DFT results

N/Ti-terminated TiN(100) with adsorbed TiBr₃ | optB88-vdW//rev-vdW-DF2 (remark: the same calculation in rev-vdW-DF2 missed its lab check on binding energies) | G_ads (harmonic), 10 Pa, 200 °C: -2.03 eV | G_ads (harmonic), 10 Pa, 300 °C: -1.75 eV | G_ads (harmonic), 10 Pa, 400 °C: -1.47 eV
MoOF adsorbed on Mo(321) | RPBE//rev-vdW-DF2 (remark: the same calculation in rev-vdW-DF2 missed its lab check on binding energies) | G_ads (harmonic), 10 Pa, 200 °C: -3.62 eV | G_ads (harmonic), 10 Pa, 300 °C: -3.33 eV | G_ads (harmonic), 10 Pa, 400 °C: -3.03 eV
CO adsorbed on the NiSi (010) facet terminated by nickel and silicon (b axis shortest, c axis longest) | optB88-vdW//rev-vdW-DF2 (remark: the same calculation in rev-vdW-DF2 missed its lab check on binding energies) | G_ads (harmonic), 10 Pa, 200 °C: -0.07 eV | G_ads (harmonic), 10 Pa, 300 °C: 0.16 eV | G_ads (harmonic), 10 Pa, 400 °C: 0.38 eV
Al(CH3)2Cl adsorbed on Al/Rh-terminated RhAl(110) | optB88-vdW//rev-vdW-DF2 (remark: the same calculation in rev-vdW-DF2 missed its lab check on binding energies) | G_ads (harmonic), 10 Pa, 200 °C: -0.16 eV | G_ads (harmonic), 10 Pa, 300 °C: 0.12 eV | G_ads (harmonic), 10 Pa, 400 °C: 0.40 eV